Computed values

crystal, case, method, remark, result
Si4O5N2 on (001) silicon, "Si atom (bonded to 1 F at 1.60 Å and 3 Si at 2.32 to 2.34 Å; bonded to the added F; 1.1 Å into the Si from the interface) at a Si dangling bond (backed by three Si, a model of the Pb1 centre) with added F (charge 0; 0.4 Å into the Si from the interface) in a stack", PBEsol ΔSCF on HSE06 geometries, atoms' shifts narrowly missed their lab check; one small model of the interface; the frozen core made Si's shifts 12% too large in test molecules, change in the same atom's Si 2p binding energy on introducing the defect 0.96 eV; Si 2p initial-state shift referenced to the same atom without the defect 0.86 eV; final-state contribution to the Si 2p core-level shift relative to the same atom without the defect 0.10 eV
amorphous In-Zn-O with In:Zn = 1:5, "O atom (neighbours Zn at 1.89 Å (which has 4 O), Zn at 1.92 Å (4 O), Zn at 1.96 Å (4 O), Zn at 2.04 Å (5 O); 3.36 Å from the defect) at an O vacancy (charge +2; the missing O was bonded to 4 Zn; nearest metals Zn at 1.7 Å, Zn at 2.1 Å, Zn at 2.9 Å, Zn at 2.9 Å and Zn at 3.0 Å)", r2SCAN with half a core hole, such values missed their lab check; a learned potential made the glass, O K-edge absorption onset shift relative to the same atom without the defect -0.35 eV; defect-induced shift of the same atom's O K-edge absorption centroid 0.32 eV
a shorted capacitor of polar (Pca21) Hf0.5Zr0.5O2 (111) between Pt(111) electrodes, "10 cation planes thick, ordered alloy, fcc Pt strained to fit the film, abrupt single-domain model, polarization counted from cubic fluorite", LDA on r2SCAN+rVV10 geometries, the same calculation in HSE06 missed its lab check; an electrode reconstructed, electron barrier Φe at the interface with negative bound polarization charge 2.08 eV; electron Schottky barrier height with polarization pointing toward the interface 2.05 eV; hole barrier Φh at the interface with negative bound polarization charge 1.89 eV; hole barrier height for polarization directed toward the interface 1.92 eV
α-quartz silica, "defect pair of substitutional S on the O site and substitutional Zr on the Si site, total magnetization (μB): 0 for q = +2, 1 for q = +1, metastable minimum for q = +2", HSE06, it has rearranged away from the named sites; a lower electronic state was found; such values missed their lab check, "reorganization energy in charge state +2, from the optimized geometry of charge state +1 2.19 eV; reorganization energy in charge state +1, from the optimized geometry of charge state +2 3.52 eV"
reaction cyclo[C(CH3)(Si)CHCHCHCH]* → (MeCp)* + Si* on Si-terminated HfSi(210) (axes b < c < a), -, r2SCAN+rVV10//rev-vdW-DF2, "the same calculation in rev-vdW-DF2 missed its lab check; the barrier may be too low, as DFT didn't follow the whole path", forward activation barrier from the adsorbed reactant 0.27 eV
H interstitial near the Si(001) interface with Si2N2O, "z = 4.5 Å into a-Si2N2O (z = 0 at interface 2), nearest bonded atoms 1 N at q = +1 and 1 N at q = -1", HSE06, one site in one model; one charge is only metastable; its depth differs with its charge; this method missed its lab check; includes rebonding, "mass-weighted atomic displacement on charge capture or emission, ΔQ (+1/0) 7.6 amu^½ Å"
a-InGaZnO4 obtained at a quenching rate of 3 K ps⁻¹, "O atom (bonded to 1 In, 1 Ga and 1 Zn; 3.43 Å from the defect) at an O vacancy holding one H (charge -1; as H on metal; the missing O was bonded to 2 Ga and 2 Zn; nearest metals Ga at 1.6 Å, Zn at 1.7 Å, Zn at 2.0 Å, Ga at 2.5 Å and Zn at 3.4 Å)", r2SCAN, "not checked against measurements; a learned potential made the glass; it may ionize in a larger cell; metals trap two of the electrons, and in HSE06 such forms are almost never as stable as charge +1; without the cell's charged background, about 0.2 eV higher per unit of positive charge; with the core hole its sign may differ", "ΔEB(O 1s, initial state) with respect to the pristine-film O average -0.12 eV; defect-induced initial-state shift in the O 1s binding energy of the same atom -0.10 eV"
4H-silicon carbide, "defect pair of substitutional Ga on the Si site and substitutional O on the C site, 4H polytype, charge 0, spin 1/2, on the hexagonal site of Si and the quasi-cubic site of C, about C1 symmetry, nucleus: Ga with 3 C at 1.96 Å and 1 O at 2.15 Å, part of the defect, 3.37 Å from the atom with the most spin", PBEsol on HSE06 geometries, the isotropic part lacks core polarization, isotropic hyperfine parameter a(⁶⁹Ga) 39.5 MHz; axial hyperfine coupling constant b of ⁶⁹Ga (with A∥ = a + 2b) 11.7 MHz
isolated Ni adatom on a 1T-ZrS2 monolayer, -, r2SCAN+rVV10, -, nearest S neighbor distance in the transition-state geometry of the most favorable hop 2.08 Å; height above the topmost atom of the clean surface at the saddle point of the lowest-barrier hop 0.58 Å; Bader partial charge at the lowest-barrier hop's transition state 0.26 e; unsigned Hirshfeld spin moment of the adatom in the transition state for the easiest hop 0.00 μB
α-In2Se3-structured AlInSe2Te monolayer ordered Se-Al-Te-In-Se from its bottom face, "uniform switching at fixed lattice from fourfold-below, sixfold-above, s = path length summed over all atoms, polar form having its fourfold metal below", r2SCAN+rVV10, not checked against measurements, "electrostatic potential difference Δφ at reaction coordinate s = 2.68 Å, vacuum above minus below 0.01 V; electrostatic potential difference Δφ at reaction coordinate s = 3.1 Å, vacuum above minus below 0.53 V; electrostatic potential difference Δφ at reaction coordinate s = 3.51 Å, vacuum above minus below 0.84 V; electrostatic potential difference Δφ at reaction coordinate s = 3.89 Å, vacuum above minus below 1.06 V; electrostatic potential difference Δφ at reaction coordinate s = 4.28 Å, vacuum above minus below 1.20 V; electrostatic potential difference Δφ at reaction coordinate s = 4.66 Å, vacuum above minus below 1.27 V"
amorphous In-Zn-O with In:Zn = 1:3, "O atom (bonded to 3 In and 1 Zn; 3.78 Å from the defect) at interstitial H (charge -1; as H on metal; nearest metals Zn at 1.6 Å, Zn at 1.7 Å, Zn at 2.7 Å, In at 2.9 Å and Zn at 3.2 Å)", r2SCAN, "not checked against measurements; a learned potential made the glass; usually not the lowest form at this charge; includes a lasting rearrangement of the glass; without the cell's charged background, about 0.2 eV higher per unit of positive charge; with the core hole its sign may differ", "ΔEB(O 1s, initial state) with respect to the pristine-film O average 0.28 eV; defect-induced initial-state shift in the O 1s binding energy of the same atom 0.00 eV"
Si-C bond-breaking step in wet etching of low-k SiCOH (modeled by the Si(OH)3-CH3 cluster) by aqueous OH⁻, "+1 explicit H2O, [etchant] = 1 M, associative route", ωB97M-V/SMD//B3LYP-D4, "this method missed its lab check; B3LYP-D4 and ωB97M-V disagree, so the saddle may be misplaced; with so few waters the barrier may be far off", gas-phase electronic energy component of the Gibbs free energy of activation at 25 °C 75.6 kJ mol⁻¹; continuum solvation contribution to the Gibbs energy of activation at 25 °C 41.7 kJ mol⁻¹; zero-point energy contribution to the Gibbs free energy of activation at 25 °C -7.6 kJ mol⁻¹; thermal enthalpy component of the free energy barrier at 25 °C 0.6 kJ mol⁻¹; activation entropy term −TΔS‡ at 25 °C -0.8 kJ mol⁻¹